Calculated properties

## Ru_n cluster (n = 5) adsorbed on a 1T-phase PtSe2 monolayer, lowest-energy isomer identified, without surface reaction
PBEsol results
remark: the same calculation in r2SCAN+rVV10 missed its lab check; rests on an intact structure that is metastable against reacting with the surface
binding energy per atom relative to isolated adatoms (positive = bound): 1.06 eV
single-atom removal energy, referenced to an isolated adatom on the surface: 1.36 eV
energy per atom relative to the bulk metal: 2.74 eV
E_b/n relative to isolated gas-phase atoms (positive = bound): 5.03 eV

## Fe_2/graphene, lowest-energy isomer identified, without surface reaction
r2SCAN+rVV10 results
remark: this method missed its lab check
binding energy per atom relative to isolated adatoms (positive = bound): 0.77 eV
single-atom removal energy, referenced to an isolated adatom on the surface: 1.54 eV
energy per atom relative to the bulk metal: 3.46 eV
E_b/n relative to isolated gas-phase atoms (positive = bound): 1.42 eV

## Sn_3/GaN(10-10) (clean surface), lowest-energy isomer identified, without surface reaction
r2SCAN+rVV10 results
remark: this method missed its lab check
binding energy per atom relative to isolated adatoms (positive = bound): 0.56 eV
single-atom removal energy, referenced to an isolated adatom on the surface: 0.99 eV
E_b/n relative to isolated gas-phase atoms (positive = bound): 3.40 eV

## W_3/4H-SiC(0001) with each topmost Si atom capped by one H, most stable structure found, including reactions with the surface
PBEsol results
remark: the same calculation in r2SCAN+rVV10 missed its lab check; it reacts with the surface, and a lower structure may well be missing
binding energy per atom relative to isolated adatoms (positive = bound): 2.00 eV
energy per atom relative to the bulk metal: 3.24 eV
E_b/n relative to isolated gas-phase atoms (positive = bound): 5.90 eV

## Mo_4/ZrN(100) (clean surface), lowest-energy isomer identified, without surface reaction
RPBE results
remark: the same calculation in r2SCAN+rVV10 missed its lab check
binding energy per atom relative to isolated adatoms (positive = bound): 1.44 eV
single-atom removal energy, referenced to an isolated adatom on the surface: 2.68 eV
energy per atom relative to the bulk metal: 1.80 eV
E_b/n relative to isolated gas-phase atoms (positive = bound): 3.85 eV
binding energy relative to separate adsorbed clusters of 2 and 2 atoms (positive if bound): 2.34 eV

## a 2-atom Ru cluster on α-cristobalite SiO2(101) with 4.9 single silanols per nm², lowest form found, unreacted with the surface
HSE06+D3(BJ)//r2SCAN+rVV10 results
remark: the same calculation in r2SCAN+rVV10 missed its lab check; may include a change of the surface itself; rests on an intact structure that is metastable against reacting with the surface
binding energy per atom relative to isolated adatoms (positive = bound): 1.12 eV
single-atom removal energy, referenced to an isolated adatom on the surface: 2.24 eV

## 6-atom Ag cluster on clean Ge(100), p(2×2) asymmetric-dimer reconstruction, lowest-energy isomer identified, without surface reaction
rev-vdW-DF2 results
remark: the same calculation in r2SCAN+rVV10 missed its lab check; may include a change of the surface itself
binding energy per atom relative to isolated adatoms (positive = bound): 0.45 eV

## Ru_2 cluster on the clean wurtzite ZnO(10-10) surface, lowest-energy isomer identified, without surface reaction
r2SCAN+rVV10 results
remark: this method missed its lab check; rests on an intact structure that is metastable against reacting with the surface
binding energy per atom relative to isolated adatoms (positive = bound): 1.08 eV
single-atom removal energy, referenced to an isolated adatom on the surface: 2.17 eV
energy per atom relative to the bulk metal: 3.24 eV
E_b/n relative to isolated gas-phase atoms (positive = bound): 3.43 eV

## Zn6 cluster adsorbed on monolayer WSe2, lowest-energy isomer identified, without surface reaction
HSE06+D3(BJ)//r2SCAN+rVV10 results
remark: the same calculation in r2SCAN+rVV10 missed its lab check; a larger cell may hold a lower, longer shape
binding energy per atom relative to isolated adatoms (positive = bound): 0.16 eV
E_b/n relative to isolated gas-phase atoms (positive = bound): 0.59 eV
binding energy relative to separate adsorbed clusters of 4 and 2 atoms (positive if bound): 0.87 eV

## Ru_6/AlN(10-10) (clean surface), lowest-energy isomer identified, without surface reaction
rev-vdW-DF2 results
remark: the same calculation in r2SCAN+rVV10 missed its lab check; a larger cell may hold a lower, longer shape; the flat form isn't level
binding energy per atom relative to isolated adatoms (positive = bound): 1.71 eV
single-atom removal energy, referenced to an isolated adatom on the surface: 2.65 eV
energy per atom relative to the bulk metal: 1.88 eV
E_b/n relative to isolated gas-phase atoms (positive = bound): 5.28 eV
binding energy relative to separate adsorbed clusters of 4 and 2 atoms (positive if bound): 3.14 eV
binding energy relative to separate adsorbed clusters of 3 and 3 atoms (positive if bound): 4.83 eV

## W_5 on monolayer h-BN, lowest-energy isomer identified, without surface reaction
PBEsol results
remark: the same calculation in r2SCAN+rVV10 missed its lab check
binding energy per atom relative to isolated adatoms (positive = bound): 4.83 eV
single-atom removal energy, referenced to an isolated adatom on the surface: 6.93 eV
energy per atom relative to the bulk metal: 4.00 eV
E_b/n relative to isolated gas-phase atoms (positive = bound): 5.15 eV
binding energy relative to separate adsorbed clusters of 3 and 2 atoms (positive if bound): 6.83 eV

## cluster of 3 W atoms on the clean β-Mo2N(001) surface, lowest-energy isomer identified, without surface reaction
RPBE results
remark: the same calculation in r2SCAN+rVV10 missed its lab check; rests on an intact structure that is metastable against reacting with the surface
binding energy per atom relative to isolated adatoms (positive = bound): 0.64 eV
single-atom removal energy, referenced to an isolated adatom on the surface: 1.24 eV
energy per atom relative to the bulk metal: 2.30 eV
E_b/n relative to isolated gas-phase atoms (positive = bound): 5.35 eV

## Co(0001)-supported Ni6 cluster, lowest-energy isomer identified, without surface reaction
RPBE results
remark: the same calculation in r2SCAN+rVV10 missed its lab check
binding energy per atom relative to isolated adatoms (positive = bound): 0.46 eV
single-atom removal energy, referenced to an isolated adatom on the surface: 0.76 eV
energy per atom relative to the bulk metal: 0.40 eV
E_b/n relative to isolated gas-phase atoms (positive = bound): 3.74 eV
binding energy relative to separate adsorbed clusters of 4 and 2 atoms (positive if bound): 1.18 eV
binding energy relative to separate adsorbed clusters of 3 and 3 atoms (positive if bound): 1.13 eV

## 2-atom Ti cluster on bare TiN(111), ending in Ti, lowest-energy isomer identified, without surface reaction
RPBE results
remark: the same calculation in r2SCAN+rVV10 missed its lab check; the program warned about an electronic state; the slab's magnetism may be an artefact
binding energy per atom relative to isolated adatoms (positive = bound): 0.06 eV
single-atom removal energy, referenced to an isolated adatom on the surface: 0.11 eV
energy per atom relative to the bulk metal: 0.56 eV
E_b/n relative to isolated gas-phase atoms (positive = bound): 4.25 eV

## 4-atom Sn cluster on the bare (001) surface of tetragonal, β-Mo2N-type W2N, lowest-energy isomer identified, without surface reaction
RPBE results
remark: the same calculation in r2SCAN+rVV10 missed its lab check; the surface is metastable, as it has a lower form
binding energy per atom relative to isolated adatoms (positive = bound): -0.25 eV
E_b/n relative to isolated gas-phase atoms (positive = bound): 3.68 eV
binding energy relative to separate adsorbed clusters of 2 and 2 atoms (positive if bound): 0.82 eV

## a 2-atom Ag cluster on Mo(110), lowest form found, unreacted with the surface
r2SCAN+rVV10 results
remark: this method missed its lab check
binding energy per atom relative to isolated adatoms (positive = bound): 0.06 eV
single-atom removal energy, referenced to an isolated adatom on the surface: 0.12 eV
energy per atom relative to the bulk metal: 0.04 eV
E_b/n relative to isolated gas-phase atoms (positive = bound): 3.13 eV

## α-Al2O3(0001)-supported Al_4 cluster (bare support), lowest-energy isomer identified, without surface reaction
HSE06+D3(BJ)//r2SCAN+rVV10 results
remark: the same calculation in r2SCAN+rVV10 missed its lab check
binding energy per atom relative to isolated adatoms (positive = bound): 0.47 eV
E_b/n relative to isolated gas-phase atoms (positive = bound): 3.18 eV
binding energy relative to separate adsorbed clusters of 2 and 2 atoms (positive if bound): 1.55 eV

## Pd4 cluster adsorbed on monolayer MoS2, lowest-energy isomer identified, without surface reaction
HSE06+D3(BJ)//r2SCAN+rVV10 results
remark: the same calculation in r2SCAN+rVV10 missed its lab check
binding energy per atom relative to isolated adatoms (positive = bound): 0.19 eV
E_b/n relative to isolated gas-phase atoms (positive = bound): 2.46 eV
binding energy relative to separate adsorbed clusters of 2 and 2 atoms (positive if bound): 0.53 eV

## a 4-atom Sn cluster on Ta(110), lowest form found, unreacted with the surface
PBEsol results
remark: the same calculation in r2SCAN+rVV10 missed its lab check
binding energy per atom relative to isolated adatoms (positive = bound): 0.36 eV
single-atom removal energy, referenced to an isolated adatom on the surface: 0.63 eV
binding energy relative to separate adsorbed clusters of 2 and 2 atoms (positive if bound): 0.70 eV

## supported Mo_3 cluster on the θ-TaN(0001) surface with a complete NH layer in the next N positions, lowest-energy isomer identified, without surface reaction
RPBE results
remark: the same calculation in r2SCAN+rVV10 missed its lab check; rests on an intact structure that is metastable against reacting with the surface; an idealized termination
binding energy per atom relative to isolated adatoms (positive = bound): 0.87 eV
single-atom removal energy, referenced to an isolated adatom on the surface: 1.60 eV
energy per atom relative to the bulk metal: 2.64 eV
E_b/n relative to isolated gas-phase atoms (positive = bound): 3.01 eV

## Ir(111)-supported Pt5 cluster, lowest-energy isomer identified, without surface reaction
RPBE results
remark: the same calculation in r2SCAN+rVV10 missed its lab check; a larger cell may hold a lower, longer shape
binding energy per atom relative to isolated adatoms (positive = bound): 0.30 eV
single-atom removal energy, referenced to an isolated adatom on the surface: 0.53 eV
energy per atom relative to the bulk metal: 0.31 eV
E_b/n relative to isolated gas-phase atoms (positive = bound): 4.52 eV
binding energy relative to separate adsorbed clusters of 3 and 2 atoms (positive if bound): 0.55 eV

## 2-atom niobium cluster on the (111) surface of silicon, each top Si atom capped by one H, most stable structure found, including reactions with the surface
rev-vdW-DF2 results
remark: the same calculation in r2SCAN+rVV10 missed its lab check; it reacts with the surface, and a lower structure may well be missing
binding energy per atom relative to isolated adatoms (positive = bound): 0.94 eV
energy per atom relative to the bulk metal: 2.48 eV

## Rh_2 cluster on W(110) with a 1/2 ML (2×1) O overlayer in threefold hollows, most stable structure found, including reactions with the surface
PBEsol results
remark: the same calculation in r2SCAN+rVV10 missed its lab check; it reacts with the surface, and a lower structure may well be missing
binding energy per atom relative to isolated adatoms (positive = bound): 0.01 eV
energy per atom relative to the bulk metal: 0.75 eV
E_b/n relative to isolated gas-phase atoms (positive = bound): 5.93 eV

## Ru_n cluster (n = 2) adsorbed on a 1T-phase SnS2 monolayer, lowest-energy isomer identified, without surface reaction
HSE06+D3(BJ)//r2SCAN+rVV10 results
remark: the same calculation in r2SCAN+rVV10 missed its lab check; a much lower form may have been missed; rests on an intact structure that is metastable against reacting with the surface
binding energy per atom relative to isolated adatoms (positive = bound): -1.09 eV
single-atom removal energy, referenced to an isolated adatom on the surface: -2.17 eV
E_b/n relative to isolated gas-phase atoms (positive = bound): 3.33 eV

## Cu(111)-supported Ru2 cluster, lowest-energy isomer identified, without surface reaction
PBEsol results
remark: the same calculation in r2SCAN+rVV10 missed its lab check
binding energy per atom relative to isolated adatoms (positive = bound): 1.05 eV
single-atom removal energy, referenced to an isolated adatom on the surface: 2.09 eV
energy per atom relative to the bulk metal: 2.85 eV
E_b/n relative to isolated gas-phase atoms (positive = bound): 4.91 eV

## Cu6 cluster adsorbed on monolayer MoSe2, lowest-energy isomer identified, without surface reaction
r2SCAN+rVV10 results
remark: this method missed its lab check
binding energy per atom relative to isolated adatoms (positive = bound): 1.00 eV
single-atom removal energy, referenced to an isolated adatom on the surface: 1.89 eV
energy per atom relative to the bulk metal: 1.52 eV
E_b/n relative to isolated gas-phase atoms (positive = bound): 2.62 eV
binding energy relative to separate adsorbed clusters of 4 and 2 atoms (positive if bound): 2.55 eV
binding energy relative to separate adsorbed clusters of 3 and 3 atoms (positive if bound): 2.68 eV

## a 5-atom Ta cluster on Al(111), lowest form found, unreacted with the surface
r2SCAN+rVV10 results
remark: this method missed its lab check; a larger cell may hold a lower, longer shape; rests on an intact structure that is metastable against reacting with the surface
binding energy per atom relative to isolated adatoms (positive = bound): 1.99 eV
single-atom removal energy, referenced to an isolated adatom on the surface: 2.39 eV
energy per atom relative to the bulk metal: 2.02 eV
E_b/n relative to isolated gas-phase atoms (positive = bound): 6.28 eV

## Ti(0001)-supported W6 cluster, lowest-energy isomer identified, without surface reaction
RPBE results
remark: the same calculation in r2SCAN+rVV10 missed its lab check; rests on an intact structure that is metastable against reacting with the surface; the slab's magnetism may be an artefact
binding energy per atom relative to isolated adatoms (positive = bound): 0.96 eV
single-atom removal energy, referenced to an isolated adatom on the surface: 1.11 eV
energy per atom relative to the bulk metal: 1.29 eV
E_b/n relative to isolated gas-phase atoms (positive = bound): 6.37 eV
binding energy relative to separate adsorbed clusters of 4 and 2 atoms (positive if bound): 1.27 eV
binding energy relative to separate adsorbed clusters of 3 and 3 atoms (positive if bound): 1.16 eV

## Pt_6/WC(0001)-W (clean surface, W-terminated), lowest-energy isomer identified, without surface reaction
PBEsol results
remark: the same calculation in r2SCAN+rVV10 missed its lab check; a larger cell may hold a lower, longer shape
binding energy per atom relative to isolated adatoms (positive = bound): 0.19 eV
single-atom removal energy, referenced to an isolated adatom on the surface: 0.51 eV
energy per atom relative to the bulk metal: -0.74 eV
binding energy relative to separate adsorbed clusters of 4 and 2 atoms (positive if bound): 0.60 eV
binding energy relative to separate adsorbed clusters of 3 and 3 atoms (positive if bound): 0.56 eV

## 3-atom Cu cluster on bare Si0.5Ge0.5(100), with buckled dimers (p(2×2)), lowest-energy isomer identified, without surface reaction
r2SCAN+rVV10 results
remark: this method missed its lab check
binding energy per atom relative to isolated adatoms (positive = bound): 0.37 eV
energy per atom relative to the bulk metal: 0.68 eV
E_b/n relative to isolated gas-phase atoms (positive = bound): 3.45 eV

## a 5-atom Ir cluster on bare MgO(100), lowest form found, unreacted with the surface
PBEsol results
remark: the same calculation in r2SCAN+rVV10 missed its lab check; a larger cell may hold a lower, longer shape; the program warned about an electronic state
binding energy per atom relative to isolated adatoms (positive = bound): 2.88 eV
single-atom removal energy, referenced to an isolated adatom on the surface: 3.78 eV
energy per atom relative to the bulk metal: 3.08 eV
E_b/n relative to isolated gas-phase atoms (positive = bound): 5.29 eV
binding energy relative to separate adsorbed clusters of 3 and 2 atoms (positive if bound): 4.99 eV

## Ag_4/NiAl(110) (clean surface), lowest-energy isomer identified, without surface reaction
RPBE results
remark: the same calculation in r2SCAN+rVV10 missed its lab check; a larger cell may hold a lower, longer shape
binding energy per atom relative to isolated adatoms (positive = bound): 0.01 eV
single-atom removal energy, referenced to an isolated adatom on the surface: -0.04 eV
energy per atom relative to the bulk metal: 0.04 eV
E_b/n relative to isolated gas-phase atoms (positive = bound): 1.98 eV
binding energy relative to separate adsorbed clusters of 2 and 2 atoms (positive if bound): -0.03 eV